Calculated properties

niobium molybdenum nitride Nb2Mo3N5 (#187), neutral Mo monovacancy (site 1 of 2), 40-atom supercell, elemental reference states / SG4 (remark: doubtful: it includes the strain energy of another functional's geometry) / ΔE_f: 0.61 eV
NaCd2InS4 (I-42m), (100) surface, 15.1 Å film / r²SCAN / surface energy: 0.61 J/m^2
Ir3B2 (Fdd2) / HSE06 / mean density of states in a window of roughly ±0.2 eV centred on E_F: 0.339 states/eV per atom
La3Pd (Cmcm), (110) surface, 7.3 Å film / HSE06 / WF: 2.74 eV